DFT results

At the rev-vdW-DF2 level, the band of the Si-O stretch of OH bonded to Si (mixed with the bend of OH bonded to Si; motion of the slab's own bonds; 8 modes per cell) at the reacting site before the step In-O-H* + HfCl4 → In-O-HfCl3* + HCl (earlier: InMe3 binds at O-H and loses Me as CH4, then H2O replaces the grafted group's Me with OH, releasing CH4 (twice)) on (101)-oriented alpha-cristobalite SiO2 with 4.9 Q3 Si-OH surface sites per nm² (cell covering 1.6 square nanometres) (remark: not checked against measurements) shows an IR band intensity per simulation cell (electric field along the surface normal) of 400 km/mol.